Computed values

2H-tungsten diselenide, point defect Ag(i) | HSE06 hybrid DFT | closest silver–selenium distance, charge state +1 2.64 Å | closest silver–selenium distance, charge state 0 2.64 Å
ZnSe (zinc selenide), point defect Ag(Zn) | HSE06 hybrid DFT | closest silver–selenium distance, charge state -1 2.54 Å | off-center displacement of Ag (charge state -1) 0.07 Å